crystal & system & functional & remark & C_Q (e²qQ/h) of ¹⁷O [MHz] & EFG asymmetry parameter η \\
\hline
amorphous InGaZnO$_{4}$ (a-InGaZnO$_{4}$) & O atom (of a hydroxyl; neighbours Zn at 1.94 Å (which has 4 O), Ga at 1.94 Å (5 O); H at 0.994 Å; 0.99 Å from the defect) at interstitial H (charge -1; as a hydroxyl; nearest metals Zn at 2.4 Å, Ga at 2.5 Å, Ga at 2.7 Å, Zn at 2.9 Å and Zn at 2.9 Å) & r2SCAN meta-GGA & such values missed their lab check; a learned potential made the glass; it may ionize in a larger cell; metals trap two of the electrons, and in HSE06 such forms are almost never as stable as charge +1 & 5.61 & 0.72 \\